First-principles data

Crystal	Space group	System	Method	Remark	Result
Hf₂VN₃	#164	-	DFT-PBEsol	doubtful	density of states within about 0.2 eV of the Fermi level 0.489 states/eV per atom
CuGaSe₂	#141	-	DFT (r2SCAN)	-	density of states within about 0.2 eV of the Fermi level 0.359 states/eV per atom
Ti₂Ta₂Ru₅Ni	#99	-	DFT (r2SCAN)	-	density of states within about 0.2 eV of the Fermi level 0.555 states/eV per atom; spin polarisation near the Fermi level -36.19 %; largest spin moment on one atom 0.685 μB
PtSSe	C2/m	-1.5% uniaxial strain along [001], other dimensions held	PBE+D3(BJ)	doubtful	density of states within about 0.2 eV of the Fermi level 0.137 states/eV per atom
Co₄Ni₃Cu	#47	under uniaxial strain of +3% in the [010] direction	optB86b-vdW	-	density of states within about 0.2 eV of the Fermi level 1.130 states/eV per atom; spin polarisation near the Fermi level -71.57 %; largest spin moment on one atom 1.648 μB
IrCu	#123	-	DFT (r2SCAN)	-	density of states within about 0.2 eV of the Fermi level 1.453 states/eV per atom; mean Fermi velocity 3.601 10⁵ m/s
LuMnCo	#74	-	DFT-PBEsol	not the ground state	density of states within about 0.2 eV of the Fermi level 0.965 states/eV per atom; spin polarisation near the Fermi level 4.49 %; largest spin moment on one atom 0.986 μB
IrGe	#62	+1% biaxial strain parallel to (001)	DFT (r2SCAN)	-	density of states within about 0.2 eV of the Fermi level 0.520 states/eV per atom; energy relative to the unstrained cell 2.658 meV/atom; mean in-plane stress, positive in tension 2.856 GPa
CdGeNBi	#156	-	DFT (LDA)	-	density of states within about 0.2 eV of the Fermi level 0.185 states/eV per atom; mean Fermi velocity 3.518 10⁵ m/s
Pd₃Ag₃Sn₂	#25	-	DFT (LDA)	-	density of states within about 0.2 eV of the Fermi level 0.413 states/eV per atom
Pt₂Si₃	#194	-1.5% biaxial strain parallel to (0001)	LAK	-	density of states within about 0.2 eV of the Fermi level 0.250 states/eV per atom
ZnSe	P63/mmc	-	DFT (LDA)	doubtful	density of states within about 0.2 eV of the Fermi level 0.117 states/eV per atom